Calculated properties

When MgSr3Ge2O8 (space group No. 164) is calculated with DFT (r2SCAN), the minimum Ge–O interatomic distance is 1.71 Å, the minimum Mg–O interatomic distance is 2.07 Å and the minimum Sr–O interatomic distance is 2.29 Å.
When U2YLi3Te6 (space group No. 12) is calculated with r²SCAN+rVV10, the minimum Li–Te interatomic distance is 3.02 Å, the minimum Y–Te interatomic distance is 3.08 Å and the minimum U–Te interatomic distance is 3.15 Å.
When Mn2Rh3Pt4 (space group C2/m) is calculated with DFT (r2SCAN), the minimum Mn–Rh interatomic distance is 2.69 Å, the minimum Rh–Pt interatomic distance is 2.72 Å and the nearest-neighbour spacing d(Pt–Pt) is 2.73 Å.
We ran DFT (r2SCAN) on FeRuIrAl (space group F-43m) and found that its minimum Fe–Ir interatomic distance is 2.59 Å, its minimum Fe–Ru interatomic distance is 2.59 Å and its minimum Ru–Al interatomic distance is 2.59 Å.
When Zn4Ag3Mg2 (space group No. 12) is calculated with DFT (r2SCAN), the nearest-neighbour spacing d(Zn–Zn) is 2.71 Å, the minimum Ag–Zn interatomic distance is 2.72 Å and the minimum Mg–Ag interatomic distance is 2.78 Å.
We ran DFT (r2SCAN) on Zn2Ni4Ti3 (space group No. 164) and found that its minimum Ti–Ni interatomic distance is 2.46 Å and its minimum Ni–Zn interatomic distance is 2.47 Å.
When KLaIn2Br6 (space group R3) is calculated with r²SCAN+rVV10, the minimum La–Br interatomic distance is 2.93 Å, the minimum K–Br interatomic distance is 3.17 Å and the minimum In–Br interatomic distance is 3.20 Å.
We ran DFT (r2SCAN) on Zn2LaGeN (space group No. 63) and found that its minimum Zn–N interatomic distance is 1.99 Å, its minimum Zn–Ge interatomic distance is 2.53 Å and its minimum La–N interatomic distance is 2.70 Å.
We ran r²SCAN+rVV10 on Bi2Ba5P (space group No. 15) and found that its minimum Ba–P interatomic distance is 3.15 Å and its minimum Ba–Bi interatomic distance is 3.54 Å.
When SrCaAgGe (space group F-43m) is calculated with DFT (r2SCAN), the minimum Ca–Ag interatomic distance is 3.24 Å and the minimum Sr–Ge interatomic distance is 3.24 Å.
We ran r²SCAN+rVV10 on C17H19NO2 (space group No. 4) and found that its minimum H–N interatomic distance is 1.02 Å, its minimum C–H interatomic distance is 1.08 Å, its minimum C–O interatomic distance is 1.22 Å, its minimum C–N interatomic distance is 1.36 Å and its nearest-neighbour spacing d(C–C) is 1.38 Å.
When Cu2CaGe2 (space group No. 139) is calculated with DFT (r2SCAN), the minimum Cu–Ge interatomic distance is 2.43 Å and the minimum Ca–Ge interatomic distance is 3.16 Å.